Within r2SCAN, LaMgTl (P-62m) is found to have a CIE L* of 83, an a* value of -1, a b* of 4 and a chroma in the CIE L*a*b* colour space of 5.
C13H14O6 (P-1) was studied in r2SCAN+rVV10, where its heat of formation equals -0.42 eV atom⁻¹.
needle-like SrHfSe3 (Pnma) was studied in HSE06, where its computed Eg equals 1.77 eV.
Within r2SCAN, CaLaMgNbO6 (Cm) is found to have a B/G of 1.89, a speed of sound (longitudinal) of 6.97 km/s, a transverse sound velocity of 3.88 km/s, a Debye sound velocity vD of 4.32 km/s, a Debye temp. of 557 K and a κ_min of 1.5 W/(m·K).
Within r2SCAN, Sc2Al3Si2 (C2/m) is found to have a K0 of 102 GPa.
Rb3PaU2O9 (P-3m1) was studied in r2SCAN, where its energy above the convex hull equals 0.0 meV per atom, its E_coh per atom equals 6.25 eV atom⁻¹, its D_calc equals 7.46 g/cm^3 and its ΔHf (incl. SOC) equals -3.264 eV atom⁻¹.
CeMoBO6 (P21/c) was studied in r2SCAN+U, where its site-resolved magnetic moment (Ce) equals 0.95 Bohr magnetons.
Within r2SCAN+rVV10, Tl3YAc2Te6 (C2/m) is found to have an energy above the convex hull of 25 meV per atom, an E_coh per atom of 4.13 eV atom⁻¹, a D_calc of 7.03 g/cm^3 and a ΔHf (incl. SOC) of -1.251 eV atom⁻¹.
Hf6Fe16Si7 (Fm-3m) was studied in r2SCAN, where its K0 equals 160 GPa.
Within r2SCAN, Zr4MoC5 (R-3m) is found to have a mean Bader charge on zirconium atoms of 2.00 e, a mean Bader charge on molybdenum atoms of 1.46 e and a mean Bader charge on carbon atoms of -1.89 e.
PtIrTe4 (P2/m) was studied in r2SCAN+rVV10, where its shear elastic modulus equals 36.1 GPa, its Young modulus equals 90.5 GPa, its Poisson's ratio σ equals 0.25, its D_calc equals 10.1 g/cm^3, its bulk modulus B equals 53.6 GPa and its universal elastic anisotropy index equals 1.3.
ZnMnCr4S8 (F-43m) was studied in HSE06, where its computed Eg equals 1.85 eV.